Calculated properties

crystal; case; theory; remark; segregation energy relative to a substitutional site in bulk RuAl (negative = favorable segregation) [eV]
Ru substituting for Al at the Σ5 (210)[001] symmetric tilt grain boundary in CsCl-type RuAl; substituting for Al 1.0 Å from the boundary plane, one antisite atom per 1.19 nm²; r²SCAN; not checked against measurements; 0.00